Computed values

PdPb₂Zn [Pmm2, orthorhombic] by GGA-PBEsol → volume 22.5 Å³/atom
TiNiTe4 [P2/m] by MACE-MPA-0 (machine-learned potential) → shear modulus (Hill average) 14.73 GPa, Young's modulus (Hill average) 38.79 GPa